Within r²SCAN+D3(BJ), Bi4Te4SO [P2/m] is found to have a maximum zone-centre phonon frequency ω_max of the modelled cell of 221.6 cm-1.

BaSrMn2F12 [R-3m] was studied in DFT-PBEsol, where its mass density equals 4.523 g/cm^3, its mean nearest-neighbor separation equals 1.922 angstrom, its cell length a equals 7.223 angstrom, its lattice constant c equals 13.72 angstrom, its mean separation ⟨d⟩ between strontium and its 12 closest neighbors equals 2.683 angstrom and its mean separation ⟨d⟩ between barium and its 12 closest neighbors equals 2.794 angstrom.

Co1 Pd1 Zr4(101) [P4/mcc, no. 124] (thickness t = 6.2 Å) was studied in DFT (LDA) (remark: doubtful: it includes the strain energy of another functional's geometry), where its specific surface energy equals 2.14 J m-2.

Within BEEF-vdW, substitutional Ga on the B site (GaB) in B2 Ta3 [P4/mbm, no. 127] (doped with 12.5% gallium) (remark: doubtful: the average over energy may be far from the value at the Fermi level itself, and can even change the other way) is found to have a density of states within about 0.4 eV of the Fermi energy of 0.309 states/eV per atom.

ScBiS2 [C2/c] was studied in HSEsol, where its atomic volume equals 23.9 Å³/atom.

Within DFT (LDA), a (001) thin film of Mg1 Ni1 Sc1 (approximately 8 Å thick, indexed in the ordered unit cell, with In on the outermost Mg sites) is found to have a calculated E_g of 0.00 eV.

Within PET-OMat-S (machine-learned potential), Al1 Ga2 Pd4 Sc1 [R3̄m, no. 166] is found to have a lowest optical phonon frequency at Γ (imaginary shown as negative) of 59.93 cm-1.

Within MACE-MPA-0+D3(BJ) (machine-learned potential), Ag1 Ga1 P2 S5 Se1 [P1, no. 1] is found to have an atomic volume of 20.6 Å³/atom.

Within r²SCAN+rVV10, In2 Ni1 Sc2 Sn4(110) [Cmmm, no. 65] (thickness t = 12.4 Å) is found to have a density of states within about 0.2 eV of the Fermi energy of 0.469 states/eV per atom.

Mo6 Ta2 W1 [C2/m, no. 12] was studied in DFT-r2SCAN, where its cell length a equals 13.14 angstrom, its lattice constant b equals 4.492 angstrom, its lattice constant c equals 5.279 angstrom, its mass density equals 12.84 g/cm^3, its mean nearest-neighbor separation equals 2.736 angstrom and its angle between the a and c axes of the conventional cell equals 111.4 deg.

Within OFR2, neutral Ge on the Ag site (GeAg) in Ag2 Ge1 Pd6 [P6̄2m, no. 189] (27 atoms per supercell) is found to have a density of states within about 0.4 eV of the Fermi energy of 0.475 states/eV per atom.

Within DFT-PBEsol, the (11-20) surface of Ti [R-3m] (7.2 Å film) is found to have a density of states within about 0.2 eV of the Fermi energy of 1.482 states/eV per atom.